With rVV10, we obtain for ThOI2 [#160] a lowest q = 0 optical phonon frequency ν_opt (minus sign if imaginary) of 66.52 1/cm.
Calculations on AgCdInS3 [Cm] with DFT-PBEsol yield a lowest q = 0 optical phonon frequency ν_opt (minus sign if imaginary) of 35.01 1/cm.
Calculations on AgCu2Al4 [I4mm] with PET-MAD-S 1.6 (machine-learned potential) yield a lowest q = 0 optical phonon frequency ν_opt (minus sign if imaginary) of 39.54 1/cm.
With DFT-PBEsol, we obtain for Mg2Pb3S3Se2 [#166] a lowest q = 0 optical phonon frequency ν_opt (minus sign if imaginary) of 36.63 1/cm.
With DFT-PBEsol, we obtain for Hf4CN3 [P-3m1] a lowest q = 0 optical phonon frequency ν_opt (minus sign if imaginary) of 84.68 1/cm.
Calculations on MoMnIrSi [F-43m] with SevenNet-l3i5 (machine-learned potential) yield a lowest q = 0 optical phonon frequency ν_opt (minus sign if imaginary) of 120.3 1/cm.
Calculations on CaZr4Zn5 [P4/mmm] with DFT-PBEsol yield a lowest q = 0 optical phonon frequency ν_opt (minus sign if imaginary) of 53.02 1/cm.
With SevenNet-0 (machine-learned potential), we obtain for Ca2LaTaO6 [#12] a lowest q = 0 optical phonon frequency ν_opt (minus sign if imaginary) of 48.73 1/cm.
With DFT-PBEsol, we obtain for ZrTi4Co [#123] a lowest q = 0 optical phonon frequency ν_opt (minus sign if imaginary) of 88.43 1/cm.
With DFT-PBEsol, we obtain for Pb3S2Se [#71] a lowest q = 0 optical phonon frequency ν_opt (minus sign if imaginary) of 35.57 1/cm.
Calculations on Pt4CuAl3 [#69] with DFT-PBEsol (remark: doubtful: it relaxed to a cell whose proportions differ from the given one's by over 8%) yield a lowest q = 0 optical phonon frequency ν_opt (minus sign if imaginary) of 66.28 1/cm.
With PET-OMat-S (machine-learned potential), we obtain for Ag2MnCr2S6 [C2/m] a lowest q = 0 optical phonon frequency ν_opt (minus sign if imaginary) of 42.71 1/cm.
With PET-OMAD-S (machine-learned potential), we obtain for In4GaAs5 [#160] a lowest q = 0 optical phonon frequency ν_opt (minus sign if imaginary) of 30.80 1/cm.
With PET-OMAD-S (machine-learned potential), we obtain for Mg3Au4Zn [#123] a lowest q = 0 optical phonon frequency ν_opt (minus sign if imaginary) of 46.70 1/cm.
With PET-MAD-S 1.6 (machine-learned potential), we obtain for ZrTi2Ru3 [#123] a lowest q = 0 optical phonon frequency ν_opt (minus sign if imaginary) of 84.61 1/cm.
Calculations on Mg2Cd2S3Te [#160] with MACE-MPA-0 (machine-learned potential) yield a lowest q = 0 optical phonon frequency ν_opt (minus sign if imaginary) of 31.84 1/cm.
With DFT-PBEsol, we obtain for SnGe4SSe4 [R3m] a lowest q = 0 optical phonon frequency ν_opt (minus sign if imaginary) of 45.77 1/cm.
With DFT-PBEsol, we obtain for Cu6Zn5Al [#65] a lowest q = 0 optical phonon frequency ν_opt (minus sign if imaginary) of 31.46 1/cm.
With MACE-MPA-0 (machine-learned potential), we obtain for RhInBi [F-43m] a lowest q = 0 optical phonon frequency ν_opt (minus sign if imaginary) of 97.49 1/cm.
Calculations on SrGeF6 [#166] with optB88-vdW yield a lowest q = 0 optical phonon frequency ν_opt (minus sign if imaginary) of -62.96 1/cm.
With MACE-MPA-0 (machine-learned potential), we obtain for SrLa5Au6 [#65] a lowest q = 0 optical phonon frequency ν_opt (minus sign if imaginary) of 25.92 1/cm.
Calculations on Zr2Ni2GeSb [#122] with DFT-PBEsol yield a lowest q = 0 optical phonon frequency ν_opt (minus sign if imaginary) of 99.07 1/cm.
Calculations on Ta5Ru [#65] with DFT-PBEsol yield a lowest q = 0 optical phonon frequency ν_opt (minus sign if imaginary) of 104.2 1/cm.
With N12, we obtain for CaMg2S3 [P-3m1] a lowest q = 0 optical phonon frequency ν_opt (minus sign if imaginary) of 122.1 1/cm, an orientationally averaged electronic relative permittivity εr,∞ of 5.250, a static refractive index n(0) averaged over directions of 2.291 and an extraordinary minus ordinary refractive index of 0.009.
Calculations on CaTaIr [#129] with PET-MAD-S 1.6 (machine-learned potential) yield a lowest q = 0 optical phonon frequency ν_opt (minus sign if imaginary) of 92.95 1/cm.
Calculations on LaRhSb2 [P4/nmm] with DFT-PBEsol yield a lowest q = 0 optical phonon frequency ν_opt (minus sign if imaginary) of 62.82 1/cm.
With DFT-PBEsol, we obtain for AuSnBi2 [Pmmn] a lowest q = 0 optical phonon frequency ν_opt (minus sign if imaginary) of 10.31 1/cm.
With DFT-PBEsol, we obtain for Ta8Sn [#139] a lowest q = 0 optical phonon frequency ν_opt (minus sign if imaginary) of 59.94 1/cm.
Calculations on Y3Cu2In3 [#189] with DFT-PBEsol yield a lowest q = 0 optical phonon frequency ν_opt (minus sign if imaginary) of 83.88 1/cm.
With DFT-PBEsol, we obtain for FeIr2Pt [I-4m2] a lowest q = 0 optical phonon frequency ν_opt (minus sign if imaginary) of 131.7 1/cm.
With MACE-MPA-0 (machine-learned potential), we obtain for ScTi2Fe3 [#123] a lowest q = 0 optical phonon frequency ν_opt (minus sign if imaginary) of 113.2 1/cm.
With MACE-MPA-0 (machine-learned potential), we obtain for AgGa2AsSe2 [#119] a lowest q = 0 optical phonon frequency ν_opt (minus sign if imaginary) of 37.47 1/cm.